Within PET-MAD-S 1.6 (machine-learned potential), InGa2AlSb4 [P-42m] is found to have a volume of 30.6 Å³/atom. Within rev-vdW-DF2, NbPtS2TeSe [P1] (P1 atomic arrangement with 80% mixed pairs) is found to have a volume of 21.6 Å³/atom.